Computed values

Compound & Symmetry & Theory & Result & measured \\
\hline
KO & I4/mmm & r2SCAN+U & ΔE$_f$ -0.90 eV/atom & K2O2 (Cmce): formation enthalpy = -494.1 kJ/mol (298.15 K) \\
NaYCu2O4 & P4/mmm & HSE06 & calculated band-gap energy 2.47 eV & - \\